thallium gallium tin selenide (Tl₂GaSnSe₄) [No. 5] | r²SCAN+rVV10 | Ga–Se nearest-neighbor distance 2.42 angstrom | Sn–Se nearest-neighbor distance 2.67 angstrom | Tl–Se nearest-neighbor distance 2.91 angstrom
iron nickel boride (FeNiB) [No. 46] | r2SCAN | B–B nearest-neighbor distance 2.09 angstrom | Ni–B nearest-neighbor distance 2.12 angstrom | Fe–B nearest-neighbor distance 2.15 angstrom